{"compound": "CdS1−xTex (x = 0.625)/Cd0.0625Mg0.9375Se0.375Te0.625 heterojunction, strained to CdS0.375Te0.625 (001)", "method": "HSE06 + SOC", "conduction band offset (Cd0.0625Mg0.9375Se0.375Te0.625 relative to CdS0.375Te0.625) [eV]": 1.038, "valence band offset (CdS0.375Te0.625 relative to Cd0.0625Mg0.9375Se0.375Te0.625) [eV]": 0.465, "calculated band gap of CdS0.375Te0.625 [eV]": 1.218, "calculated band gap of Cd0.0625Mg0.9375Se0.375Te0.625 [eV]": 2.721}
{"compound": "PdGa5 on SiGe(110)", "method": "r²SCAN with HSE06 band edges", "remark": "this method failed its lab check", "n-type Schottky barrier height [eV]": 0.89, "p-type Schottky barrier height [eV]": 0.15}